Computed values

Task: estimate the HSE06 result for the (010) surface of YTaN2O (Pmc21) (18.4 Å film).
Answer: E$_{vac}$ − E$_{CBM}$ 2.41 eV

Task: estimate the vdW-DF2 result for the neutral point defect Zn$_\text{Cd}$ (4-fold site) in Cd$_{3}$ZnSn$_{2}$O$_{8}$ (Imm2, #44) (28-site supercell, all Δμ = 0 relative to the elemental phases) (remark: doubtful: it includes the strain energy of another functional's geometry).
Answer: energy of formation -1.21 eV

Q: What does LC-ωPBE give for SrPbSSe (R3m, #160)?
A: The calculated bandgap is 6.50 eV.

Task: estimate the PBEsol result for the (100) surface of Fr5AuBr4 (I4/mmm) (5.2 Å film).
Answer: surface energy 0.15 J/m2

Task: estimate the rVV10 result for a two-dimensional crystal of LiCrBr$_{4}$ (P2/m, #10) (thickness of 3 layers).
Answer: harmonic average of the effective mass of holes over crystal directions 0.965 m0 and largest single-site spin moment (m$_{max}$) 2.889 μB

Task: estimate the HSE06 result for a neutral Rh-on-Ni antisite (next to 4 Nb, 4 Ni and 4 Rh) in Nb2Rh3Ni3 (Pmmm) (32-atom cell, from the pure elements) (remark: doubtful: it includes the strain energy of another functional's geometry).
Answer: energy of formation -0.63 eV

Q: What does PBEsol give for BaGa$_{2}$O$_{4}$ (Fd$\bar{3}$m, #227)?
A: The V/N is 13.4 Å³ per atom.

Q: What does r2SCAN give for P substituting for C (next to 2 Hf and 4 V) in Hf2VC3 (I4/mmm) (1 in 15)?
A: The energy of substitution is -0.65 eV.

Q: What does r2SCAN give for V$_{5}$GaAl$_{2}$ (I4/mmm, #139)?
A: The density of states within about 0.2 eV of the Fermi energy is 0.767 states/eV per atom.

Q: What does LDA give for the point defect Bi$_\text{Ge}$ in thortveitite-type In$_{2}$Ge$_{2}$O$_{7}$ (1 of 6 replaced)?
A: The net spin magnetic moment per cell is 0.926 μB and the largest single-site spin moment (m$_{max}$) is 0.212 μB.

Task: estimate the HSE12s result for Sc2Ru6B (Fm-3m).
Answer: calculated bandgap 0.00 eV

Q: What does SevenNet-0 (machine-learned potential) give for the neutral point defect Y$_\text{Ir}$ in MgYIr$_{4}$ (F$\bar{4}$3m, #216) (24-site supercell, all Δμ = 0 relative to the elemental phases)?
A: The energy of formation is 0.62 eV.